first transition state for Zr–O bond cleavage in Zr(OH)₃-OZr(OH)₃ (ZrO₂ cluster model) by HF in water, 1 further explicit water, etchant at 1 mol/L, a path on which the metal first binds the new group; at this point: Zr-F forms and H transfer by B3LYP-D4/C-PCM → length of the Zr–O bond to the leaving group 1.966 Å, imaginary frequency magnitude 82 cm^-1, zirconium–fluorine separation along the forming bond 3.061 Å, angle between the forming bond and the leaving-group bond 83 deg
second transition state in the aqueous cleavage of the Zr-O bond of Zr(OSiH3)2(OH)-OSiH3 (a cluster model of a silicate of Zr) by H2O2 (keeping its O-O bond), 3 further explicit waters, etchant at 1 mol/L, a path on which the metal first binds the new group; at this point: 2 H transfers by B3LYP-D4/C-PCM → length of the Zr–O bond to the leaving group 2.028 Å, imaginary frequency magnitude 487 cm^-1
intermediate no. 3 in the aqueous HF reaction that cleaves the Zr-O bond of Zr(OH)₃-OZr(OH)₃, a ZrO₂ cluster model, 6 further explicit waters, etchant at 1 mol/L, a path on which the metal first binds the new group; at this point: with the bond whole and a new group other than water on the metal by B3LYP-D4/C-PCM → length of the Zr–O bond to the leaving group 2.452 Å, interatomic distance between Zr and F in the new bond 2.053 Å, angle between the newly formed bond and the leaving-group bond 81 deg
second transition state in the aqueous cleavage of the Zr-O bond of Zr(OH)3-OSi(OH)3 (a cluster model of a silicate of Zr) by HF with H3O⁺, 3 further explicit waters, etchant at 1 mol/L, its parts already together, a path on which the metal first binds the new group; at this point: 3 H transfers by B3LYP-D4/C-PCM → length of the Zr–O bond to the leaving group 2.216 Å, imaginary frequency magnitude 641 cm^-1